Simulation summary

With r2SCAN+rVV10, we obtain for trigonal Sc3In3Se4S2 (P-3m1) a density of 4.94 g/cm³, an energy above competing phases of 57 meV/atom and a cohesive energy of 4.54 eV/atom.